First-principles data

Q: What does r²SCAN give for Ti3CoC (Cmcm)?
A: The plasma energy is 1.99 eV, the root mean square (RMS) electron velocity on the Fermi surface is 1.84 ×10⁵ m/s, the bulk resistivity × electron mean free path is 24.6 ×10⁻¹⁶ Ω m², the lowest Drude plasma frequency is 1.47 eV, the Drude plasma energy (maximum over directions) is 2.72 eV and the ρλ product along the best axis is 13.7 ×10⁻¹⁶ Ω m².

Task: estimate the r2SCAN+rVV10 result for triclinic C28H34CuN4O6 (#2).
Answer: hole effective mass at 14 degrees from the crystallographic c direction 42 m_e

Task: estimate the r²SCAN result for anti-bixbyite magnesium nitride.
Answer: bulk modulus 119 GPa

Q: What does r²SCAN give for tetragonal Sr5Mg4Ag (#123)?
A: The 450 nm reflectance is 59 %, the 550 nm reflectance is 55 %, the 633 nm reflectance is 47 % and the 650 nm reflectance is 46 %.